Calculated properties

* amorphous HfO2 on amorphous InGaZn4O7, Ga atom (bonded to 3 O at 1.88 to 1.94 Å and 1 N at 1.90 Å; bonded to the added N; at the interface) at an O vacancy with 2 N in place of 2 O beside it (charge 0; 1.1 Å into the amorphous InGaZn4O7 from the interface) in a stack: HSE06 ΔSCF (remark: atoms' shifts narrowly missed their lab check; one small model of the interface; includes a wider rearrangement of the stack) Ga 2p chemical shift relative to the same atom in the absence of the defect -0.43 eV
* amorphous ternary oxide containing indium and gallium in a mole ratio of 1 to 5, Ga atom (with a share of the trapped electrons; neighbours O at 1.85, 1.98, 2.03 and 2.05 Å; nearest metal Ga at 2.55 Å; 2.21 Å from the defect) at an O vacancy holding one H (charge -1; as H on metal; the missing O was bonded to 3 Ga; nearest metals Ga at 2.1 Å, Ga at 2.2 Å, Ga at 2.3 Å, Ga at 3.1 Å and Ga at 3.7 Å): LAK ΔSCF on r²SCAN geometries (remark: not checked against measurements; a learned potential made the glass; metals trap two of the electrons, and in HSE06 such forms are almost never as stable as charge +1; includes a lasting rearrangement of the glass; without the cell's charged background, about 0.2 eV higher per unit of positive charge) Ga 2p BE shift vs. mean Ga BE of the defect-free film -0.46 eV
* amorphous ternary oxide containing indium and gallium in a mole ratio of 1 to 1, Ga atom (neighbours O at 1.79, 1.83, 1.92, 1.99 and 2.12 Å; nearest metal Ga at 2.88 Å; 2.44 Å from the defect) at interstitial H (charge +1; as a hydroxyl; nearest metals Ga at 2.4 Å, In at 2.6 Å, Ga at 2.9 Å, In at 3.0 Å and In at 3.2 Å): r²SCAN ΔSCF (remark: not checked against measurements; a learned potential made the glass; without the cell's charged background, about 0.2 eV higher per unit of positive charge) Ga 2p BE shift vs. mean Ga BE of the defect-free film 0.14 eV
* reduced-density amorphous InGaZnO$_{4}$ (ρ = 5.53 g cm⁻³), Ga atom (neighbours O at 1.81, 1.83 and 1.88 Å; H at 1.65 Å; nearest metal Ga at 3.11 Å; 1.65 Å from the defect) at an O vacancy holding one H (charge +1; as H on metal; the missing O was bonded to 3 In and 1 Ga; nearest metals Ga at 1.9 Å, In at 2.2 Å, In at 2.4 Å, In at 2.6 Å and Zn at 3.3 Å): r²SCAN ΔSCF (remark: not checked against measurements; a learned potential made the glass; includes a lasting rearrangement of the glass; without the cell's charged background, about 0.2 eV higher per unit of positive charge) Ga 2p BE shift vs. mean Ga BE of the defect-free film -0.08 eV
* β-Ga$_{2}$O$_{3}$(001) capped with amorphous SiO$_{2}$, Ga atom (bonded to 4 O at 1.80 to 1.92 Å; 1.0 Å into the β-Ga2O3 from the interface) in a stack: PBEsol ΔSCF on HSE06 geometries (remark: atoms' shifts narrowly missed their lab check; one small model of the interface) Ga 2p BE shift vs. the mean BE inside β-Ga$_{2}$O$_{3}$ 0.32 eV, initial-state part of the Ga 2p shift (relative to the mean line inside the β-Ga2O3) 0.14 eV, final-state (screening) part of the Ga 2p shift (relative to the mean line inside the β-Ga2O3) 0.18 eV
* non-crystalline Ga$_{2}$O$_{3}$, Ga atom (neighbours O at 1.88, 1.91, 1.94, 1.95 and 2.06 Å; nearest metal Ga at 2.71 Å), defect-free, quenched sample 4: LAK ΔSCF on r²SCAN geometries (remark: not checked against measurements; a learned potential made the glass) Ga 2p BE shift vs. mean Ga BE of the defect-free film 0.09 eV
* amorphous InGaZnO_x (In/Ga/Zn molar ratio 1/1/2), Ga atom (neighbours O at 1.85, 1.87 and 1.88 Å; H at 1.61 Å; nearest metal Zn at 2.85 Å; 1.61 Å from the defect) at an O vacancy holding one H (charge -1; as H on metal; the missing O was bonded to 1 Ga and 2 Zn; nearest metals Zn at 1.6 Å, Zn at 1.9 Å, Ga at 2.0 Å, Zn at 2.9 Å and Ga at 3.3 Å): r²SCAN ΔSCF (remark: not checked against measurements; a learned potential made the glass; it may ionize in a larger cell; metals trap two of the electrons, and in HSE06 such forms are almost never as stable as charge +1; without the cell's charged background, about 0.2 eV higher per unit of positive charge) Ga 2p BE shift vs. mean Ga BE of the defect-free film -0.17 eV
* amorphous InGaZnO_x (In/Ga/Zn molar ratio 1/1/4), Ga atom (neighbours O at 1.82, 1.83 and 1.85 Å; H at 1.68 Å; nearest metal Zn at 2.91 Å; 1.68 Å from the defect) at an O vacancy holding one H (charge +1; as H on metal; the missing O was bonded to 1 Ga and 2 Zn; nearest metals Ga at 1.7 Å, Zn at 1.9 Å, Zn at 2.9 Å, Ga at 3.4 Å and Zn at 3.4 Å): HSE06 ΔSCF on r²SCAN geometries (remark: not checked against measurements; a learned potential made the glass; without the cell's charged background, about 0.2 eV higher per unit of positive charge) Ga 2p BE shift vs. mean Ga BE of the defect-free film 0.65 eV
* amorphous InGaZnO_x (In/Ga/Zn molar ratio 4/2/3), Ga atom (with a share of the trapped electrons; neighbours O at 1.87, 1.90 and 1.97 Å; nearest metal In at 2.65 Å; 1.51 Å from the defect) at an O vacancy (charge 0; the missing O was bonded to 1 In and 2 Ga; nearest metals Ga at 1.5 Å, In at 1.7 Å, Ga at 2.9 Å, In at 3.0 Å and Zn at 3.2 Å): LAK ΔSCF on r²SCAN geometries (remark: not checked against measurements; a learned potential made the glass) Ga 2p BE shift vs. mean Ga BE of the defect-free film -0.40 eV
* amorphous InGaZnO_x (In/Ga/Zn molar ratio 1/3/2), Ga atom (neighbours O at 1.77, 1.80 and 1.81 Å; nearest metal Ga at 2.83 Å; 2.32 Å from the defect) at an O vacancy (charge +2; the missing O was bonded to 2 Ga and 1 Zn; nearest metals Ga at 2.3 Å, Zn at 2.7 Å, Ga at 3.2 Å, Ga at 3.4 Å and Zn at 3.5 Å): HSE06 ΔSCF on r²SCAN geometries (remark: not checked against measurements; a learned potential made the glass; without the cell's charged background, about 0.2 eV higher per unit of positive charge) Ga 2p BE shift vs. mean Ga BE of the defect-free film 0.89 eV
* amorphous InGaZnO_x (In/Ga/Zn molar ratio 2/1/2), Ga atom (with a share of the trapped electrons; neighbours O at 1.90, 1.93, 1.93 and 2.11 Å; nearest metal Zn at 2.52 Å; 1.67 Å from the defect) at an O vacancy (charge 0; the missing O was bonded to 1 In, 1 Ga and 2 Zn; nearest metals Zn at 1.5 Å, Ga at 1.7 Å, In at 1.9 Å, Zn at 2.6 Å and Zn at 3.6 Å): LAK ΔSCF on r²SCAN geometries (remark: not checked against measurements; a learned potential made the glass) Ga 2p BE shift vs. mean Ga BE of the defect-free film -0.23 eV
* GaAs, vacancy-H pair (V$_\text{As}$–H$_\text{i}$), charge 0, atom: Ga with 3 As at 2.40 to 2.41 Å, 2.9 Å from the defect: PBEsol ΔSCF on r²SCAN geometries (remark: such values missed their lab check, which had only other elements; one k-point can split like atoms by about 0.3 eV) Ga 2p XPS chemical shift relative to the defect-free host 0.36 eV